Calculated properties

gaseous FeCl(CO)4⁺, singlet, cation of: tetracarbonylchloroiron / ωB97X-D3(BJ) (remark: a ground state's spin is unsure) / max. bond angle C-Fe-Cl 161 °